DFT results

Calculations on Ta on Si's site in 4H-SiC (space group P63mc) (in its lowest form at each charge) with r2SCAN (remark: not checked against measurements) yield a lowest principal value of the elastic dipole (positive if it expands the crystal) (charge 0) of 6.3 eV, a middle principal value of the elastic dipole (positive if it expands the crystal) (charge 0) of 13.0 eV and a highest principal value of the elastic dipole (positive if it expands the crystal) (charge 0) of 16.6 eV.

With HSE06, we obtain for a defect pair of interstitial H and interstitial H (Hᵢ–Hᵢ) in β-Si₃N₄ (minimum-energy configuration at every charge state) (remark: the pair may not be bound; not checked against measurements) a lowest principal value of the elastic dipole (positive if it expands the crystal) (charge -2, Fermi level at the valence band top) of 6.0 eV, a middle principal value of the elastic dipole (positive if it expands the crystal) (charge -2, Fermi level at the valence band top) of 13.2 eV and a highest principal value of the elastic dipole (positive if it expands the crystal) (charge -2, Fermi level at the valence band top) of 18.4 eV.

With DD-r2SCAN, we obtain for a defect pair of As on the Ga site and interstitial H (As_{Ga}–Hᵢ) in GaAs (minimum-energy configuration at every charge state) a lowest principal value of the elastic dipole (positive if it expands the crystal) (charge +1, Fermi level at the valence band top) of 3.2 eV, a middle principal value of the elastic dipole (positive if it expands the crystal) (charge +1, Fermi level at the valence band top) of 3.2 eV and a highest principal value of the elastic dipole (positive if it expands the crystal) (charge +1, Fermi level at the valence band top) of 11.0 eV.

Calculations on Tc on Ga's site in wurtzite GaN (space group P63mc) (in its lowest form at each charge) with DD-r2SCAN (remark: not checked against measurements) yield a lowest principal value of the elastic dipole (positive if it expands the crystal) (charge +2, Fermi level at the valence band top) of 0.8 eV, a middle principal value of the elastic dipole (positive if it expands the crystal) (charge +2, Fermi level at the valence band top) of 8.8 eV and a highest principal value of the elastic dipole (positive if it expands the crystal) (charge +2, Fermi level at the valence band top) of 8.8 eV.

With HSE06, we obtain for a defect pair of a N dopant on an O site and a vacant O site (N_{O}–Va_{O}) in cubic Y₂O₃ (minimum-energy configuration at every charge state) (remark: not checked against measurements) a lowest principal value of the elastic dipole (positive if it expands the crystal) (charge +1, Fermi level at the valence band top) of -0.2 eV, a middle principal value of the elastic dipole (positive if it expands the crystal) (charge +1, Fermi level at the valence band top) of 5.6 eV and a highest principal value of the elastic dipole (positive if it expands the crystal) (charge +1, Fermi level at the valence band top) of 6.6 eV.

Calculations on a defect pair of a F dopant on an O site and interstitial H (F_{O}–Hᵢ) in HfO₂ (space group No. 29) (minimum-energy configuration at every charge state) with r2SCAN (remark: not checked against measurements) yield a lowest principal value of the elastic dipole (positive if it expands the crystal) (charge -2, Fermi level at the valence band top) of 1.8 eV, a middle principal value of the elastic dipole (positive if it expands the crystal) (charge -2, Fermi level at the valence band top) of 9.9 eV and a highest principal value of the elastic dipole (positive if it expands the crystal) (charge -2, Fermi level at the valence band top) of 19.1 eV.

Calculations on Cu on a lattice site (Cu_{Ru}) in Ru with r2SCAN (remark: the same calculation in PBEsol missed its lab check) yield a lowest principal value of the elastic dipole (positive if it expands the crystal) of -3.0 eV, a middle principal value of the elastic dipole (positive if it expands the crystal) of -3.0 eV and a highest principal value of the elastic dipole (positive if it expands the crystal) of -1.9 eV.

With r2SCAN, we obtain for a defect pair of an Al dopant on a Zn site and a native O interstitial (Al_{Zn}–Oᵢ) in InGaZnO₄ (space group No. 10) (ordered cation sublattice, most stable configuration taken separately for each charge state) (remark: not checked against measurements) a lowest principal value of the elastic dipole (positive if it expands the crystal) (charge -1, Fermi level at the valence band top) of -2.2 eV, a middle principal value of the elastic dipole (positive if it expands the crystal) (charge -1, Fermi level at the valence band top) of 10.3 eV and a highest principal value of the elastic dipole (positive if it expands the crystal) (charge -1, Fermi level at the valence band top) of 12.6 eV.

Calculations on a defect pair of a B dopant on an Al site and a C dopant on a N site (B_{Al}–C_{N}) in AlN (minimum-energy configuration at every charge state) with HSE06 (remark: not checked against measurements) yield a lowest principal value of the elastic dipole (positive if it expands the crystal) (charge -1, Fermi level at the valence band top) of -13.9 eV, a middle principal value of the elastic dipole (positive if it expands the crystal) (charge -1, Fermi level at the valence band top) of -4.6 eV and a highest principal value of the elastic dipole (positive if it expands the crystal) (charge -1, Fermi level at the valence band top) of -3.3 eV.

Calculations on a defect pair of a Re dopant on a Co site and a vacant Co site (Re_{Co}–Va_{Co}) in fluorite-type CoSi₂ (in the most stable geometry along its diffusion pathway) with r2SCAN (remark: not checked against measurements) yield a lowest principal value of the elastic dipole (positive if it expands the crystal) of -0.7 eV, a middle principal value of the elastic dipole (positive if it expands the crystal) of 5.0 eV and a highest principal value of the elastic dipole (positive if it expands the crystal) of 9.1 eV.

With HSE06, we obtain for a Ga dopant on an Al site (Ga_{Al}) in θ-Al₂O₃ (space group No. 12) (minimum-energy configuration at every charge state) (remark: not checked against measurements) a lowest principal value of the elastic dipole (positive if it expands the crystal) (charge 0) of 3.0 eV, a middle principal value of the elastic dipole (positive if it expands the crystal) (charge 0) of 3.0 eV and a highest principal value of the elastic dipole (positive if it expands the crystal) (charge 0) of 3.4 eV.

With HSE06, we obtain for a defect pair of Sb on a lattice site and interstitial F (Sb_{Si}–Fᵢ) in Si (minimum-energy configuration at every charge state) a lowest principal value of the elastic dipole (positive if it expands the crystal) (charge 0) of 11.3 eV, a middle principal value of the elastic dipole (positive if it expands the crystal) (charge 0) of 11.6 eV and a highest principal value of the elastic dipole (positive if it expands the crystal) (charge 0) of 11.6 eV.

Calculations on interstitial Sn (Snᵢ) in monoclinic ZrO₂ (space group No. 14) (in the most stable geometry along its diffusion pathway) with r2SCAN (remark: a rival form or path lies close; not checked against measurements) yield a lowest principal value of the elastic dipole (positive if it expands the crystal) (charge 0) of 12.4 eV, a middle principal value of the elastic dipole (positive if it expands the crystal) (charge 0) of 27.2 eV and a highest principal value of the elastic dipole (positive if it expands the crystal) (charge 0) of 30.7 eV.

With r2SCAN, we obtain for interstitial B (Bᵢ) in HfZrO₄ (space group No. 7) (atomically ordered alloy, minimum-energy site along the migration pathway) (remark: a rival form or path lies close; not checked against measurements) a lowest principal value of the elastic dipole (positive if it expands the crystal) (charge +3, Fermi level at the valence band top) of 1.1 eV, a middle principal value of the elastic dipole (positive if it expands the crystal) (charge +3, Fermi level at the valence band top) of 12.8 eV and a highest principal value of the elastic dipole (positive if it expands the crystal) (charge +3, Fermi level at the valence band top) of 20.3 eV.

With r2SCAN, we obtain for interstitial O in C (space group Fd-3m) (in the lowest form on its migration path) (remark: this method missed its lab check) a lowest principal value of the elastic dipole (positive if it expands the crystal) (charge 0) of 7.2 eV, a middle principal value of the elastic dipole (positive if it expands the crystal) (charge 0) of 10.4 eV and a highest principal value of the elastic dipole (positive if it expands the crystal) (charge 0) of 67.1 eV.

Calculations on a Ga dopant on a Si site (Ga_{Si}) in alpha-quartz SiO₂ (space group No. 154) (minimum-energy configuration at every charge state) with HSEsol (remark: the supercell may bias an open shell's anisotropy; not checked against measurements) yield a lowest principal value of the elastic dipole (positive if it expands the crystal) (charge +1, Fermi level at the valence band top) of -2.4 eV, a middle principal value of the elastic dipole (positive if it expands the crystal) (charge +1, Fermi level at the valence band top) of 2.0 eV and a highest principal value of the elastic dipole (positive if it expands the crystal) (charge +1, Fermi level at the valence band top) of 3.8 eV.

Calculations on a defect pair of a F dopant on an O site and interstitial H (F_{O}–Hᵢ) in β-Ga₂O₃ (space group No. 12) (minimum-energy configuration at every charge state) with HSE06 (remark: the pair may not be bound; not checked against measurements) yield a lowest principal value of the elastic dipole (positive if it expands the crystal) (charge +2, Fermi level at the valence band top) of 1.3 eV, a middle principal value of the elastic dipole (positive if it expands the crystal) (charge +2, Fermi level at the valence band top) of 6.9 eV and a highest principal value of the elastic dipole (positive if it expands the crystal) (charge +2, Fermi level at the valence band top) of 7.1 eV.

Calculations on interstitial In (Inᵢ) in Si₂N₂O (space group No. 36) (in the most stable geometry along its diffusion pathway) with HSE06 (remark: not checked against measurements) yield a lowest principal value of the elastic dipole (positive if it expands the crystal) (charge +1, Fermi level at the valence band top) of 7.5 eV, a middle principal value of the elastic dipole (positive if it expands the crystal) (charge +1, Fermi level at the valence band top) of 9.1 eV and a highest principal value of the elastic dipole (positive if it expands the crystal) (charge +1, Fermi level at the valence band top) of 14.3 eV.

Calculations on a native O interstitial (Oᵢ) in bixbyite In₂O₃ (minimum-energy configuration at every charge state) with DD-r2SCAN (remark: the supercell may bias an open shell's anisotropy; not checked against measurements) yield a lowest principal value of the elastic dipole (positive if it expands the crystal) (charge +1, Fermi level at the valence band top) of 7.7 eV, a middle principal value of the elastic dipole (positive if it expands the crystal) (charge +1, Fermi level at the valence band top) of 9.3 eV and a highest principal value of the elastic dipole (positive if it expands the crystal) (charge +1, Fermi level at the valence band top) of 15.2 eV.

Calculations on a Fe dopant on a La site (Fe_{La}) in hexagonal La₂O₃ (minimum-energy configuration at every charge state) with DD-r2SCAN (remark: the supercell may bias an open shell's anisotropy; not checked against measurements) yield a lowest principal value of the elastic dipole (positive if it expands the crystal) (charge +2, Fermi level at the valence band top) of -8.1 eV, a middle principal value of the elastic dipole (positive if it expands the crystal) (charge +2, Fermi level at the valence band top) of -5.5 eV and a highest principal value of the elastic dipole (positive if it expands the crystal) (charge +2, Fermi level at the valence band top) of 2.8 eV.

Calculations on a Cu dopant on a Mo site (Cu_{Mo}) in α-MoSi₂ with RPBE (remark: not checked against measurements) yield a lowest principal value of the elastic dipole (positive if it expands the crystal) of -1.9 eV, a middle principal value of the elastic dipole (positive if it expands the crystal) of 2.5 eV and a highest principal value of the elastic dipole (positive if it expands the crystal) of 2.5 eV.

Calculations on O on F's site next to a vacancy of F in CaF2 (space group Fm-3m) (in the lowest form on its migration path) with r2SCAN (remark: not checked against measurements) yield a lowest principal value of the elastic dipole (positive if it expands the crystal) (charge 0) of -0.2 eV, a middle principal value of the elastic dipole (positive if it expands the crystal) (charge 0) of 1.0 eV and a highest principal value of the elastic dipole (positive if it expands the crystal) (charge 0) of 1.2 eV.

Calculations on interstitial Br (Brᵢ) in Ge (in the most stable geometry along its diffusion pathway) with r2SCAN (remark: this method missed its lab check) yield a lowest principal value of the elastic dipole (positive if it expands the crystal) (charge +1, Fermi level at the valence band top) of 6.6 eV, a middle principal value of the elastic dipole (positive if it expands the crystal) (charge +1, Fermi level at the valence band top) of 8.6 eV and a highest principal value of the elastic dipole (positive if it expands the crystal) (charge +1, Fermi level at the valence band top) of 29.3 eV.

Calculations on Co on Zn's site in wurtzite ZnO (space group P63mc) (in its lowest form at each charge) with HSE06 (remark: not checked against measurements) yield a lowest principal value of the elastic dipole (positive if it expands the crystal) (charge +1, Fermi level at the valence band top) of 0.0 eV, a middle principal value of the elastic dipole (positive if it expands the crystal) (charge +1, Fermi level at the valence band top) of 0.8 eV and a highest principal value of the elastic dipole (positive if it expands the crystal) (charge +1, Fermi level at the valence band top) of 1.7 eV.